Calculated properties

PBEsol run on Zr2PtPdSi2 (P-6m2) finished: energy of formation = -0.95 eV per atom
PBEsol run on In2Al5As5P2 (R3m) finished: hole mass (harmonic mean over directions) = 0.209 m_e, shear modulus (Hill average) = 36.57 GPa, Young's modulus (Hill average) = 93.49 GPa, elastic constant C11 = 125.5 GPa, elastic constant C12 = 45.37 GPa
rev-vdW-DF2 run on SiP (P-3m1), -1% biaxial strain in the (0001) plane finished: energy relative to the unstrained cell = 2.423 meV/atom, mean in-plane stress, positive in tension = -1.891 GPa
r²SCAN+rVV10 run on Cd3MgS2Se2 (Pm) finished: hole mass (harmonic mean over directions) = 0.398 m_e
vdW-DF2 run on Cd3Zn3SeTe5 (P3m1) finished: volume = 34.8 Å³ per atom
PBEsol run on B2 AlPd (Pm-3m) finished: resistivity at 300 K = 7.8 μΩ cm
HSE06 run on Mo3WO12 (P1) finished: bulk modulus = 47 GPa
r²SCAN run on Al5P2AsSb2 (R3m), on the lattice of Ga5P2AsSb2 (remark: without LO-TO splitting) finished: top optical phonon = 448 cm⁻¹
LDA (VWN) run on InPt2Y (Fm-3m), on the lattice of ScPt2In finished: density of states within about 0.2 eV of the Fermi level = 0.419 states/eV per atom, mean Fermi velocity = 8.360 10⁵ m/s
PBEsol run on Cd2Mg2STe3 (Pmm2) finished: mean electron mass = 0.13 electron masses
PET-OMAD-S (machine-learned potential) run on SnGe3Si (Imm2) finished: lowest optical phonon at the zone centre (negative if imaginary) = 42.79 cm⁻¹
mBEEF run on LiRb5SOTe (P4mm) finished: mean electron mass = 0.45 electron masses
PBEsol run on Pd3Mg2Sb (P-3m1) finished: lowest optical phonon at the zone centre (negative if imaginary) = 71.32 cm⁻¹
HSE06 run on CaYCu4 (F-43m) finished: density of states within about 0.2 eV of the Fermi level = 0.431 states/eV per atom
r²SCAN+rVV10 run on Al4NP2As (Pm) finished: energy of formation = -0.73 eV per atom
PBEsol run on Pb2In2KCs (P4mm), +2.25% shear strain between [100] and [001] (remark: doubtful) finished: density of states within about 0.2 eV of the Fermi level = 0.167 states/eV per atom
DD-r²SCANH run on GaP (P42/mnm) finished: calculated smallest direct gap = 2.162 eV [experiment: GaP (zincblende, F-43m): smallest direct gap = 2.78 eV (300 K)]
PET-OMat-S (machine-learned potential) run on Al6ZrY (P-6m2) finished: elastic constant C44 = 68.60 GPa, Poisson's ratio (Hill average) = 0.267, longitudinal speed of sound in a polycrystal = 6.097 km/s, transverse speed of sound in a polycrystal = 3.440 km/s, elastic Debye temperature = 431.5 K
HSE06 run on Al3Ga2Hf (P-4m2) finished: volume = 18.0 Å³ per atom
r²SCAN+SOC run on GaInFeMn (Pmmm) finished: density of states within about 0.2 eV of the Fermi level = 0.370 states/eV per atom, largest spin moment on one atom = 3.608 μB, largest orbital moment on one atom, in size = 0.047 μB
TASK run on YHfSbO6 (P312) (remark: doubtful) finished: hole mass (harmonic mean over directions) = 3.180 m_e
HSE06 run on Pt4Si (I4/m) (remark: without LO-TO splitting) finished: top optical phonon = 358 cm⁻¹
WC run on YCsS2 (R-3m) finished: calculated band gap = 2.06 eV
MACE-MPA-0 (machine-learned potential) run on InScO2 (R-3m) finished: volume = 15.9 Å³ per atom
PBEsol run on SnThK2S4 (P2/m) finished: volume = 27.3 Å³ per atom
PET-OMAD-S (machine-learned potential) run on BeGeAs2 (I-42d) finished: shear modulus (Hill average) = 46.85 GPa, Young's modulus (Hill average) = 114.8 GPa, elastic constant C11 = 112.5 GPa, elastic constant C12 = 47.44 GPa, elastic constant C13 = 47.76 GPa, elastic constant C33 = 114.8 GPa
HSE06 run on Pb3AuBa (I4mm), on the lattice of BaAuIn3 finished: calculated band gap = 0.00 eV
rVV10 run on SbScSeSTe (Cm) finished: highest zone-centre vibration of the computed cell = 263.3 cm⁻¹, energy of mixing from SbScSe2Te and SbScS2Te in the Cm structure = 12.74 meV/atom
PBEsol run on Cd2Mg2NaP3 (R-3m) finished: hole mass (harmonic mean over directions) = 0.141 m_e, shear modulus (Hill average) = 27.26 GPa, Young's modulus (Hill average) = 68.01 GPa, elastic constant C11 = 112.4 GPa, elastic constant C12 = 44.06 GPa
PBEsol run on Ni4AlCa (F-43m) finished: bulk modulus = 140 GPa
r²SCAN run on MoRu3Co2 (P-6m2) finished: density of states within about 0.2 eV of the Fermi level = 1.021 states/eV per atom, spin polarisation near the Fermi level = -1.06 %, largest spin moment on one atom = 1.766 μB
WC run on BiSrLi (P4/nmm) finished: calculated smallest direct gap = 0.665 eV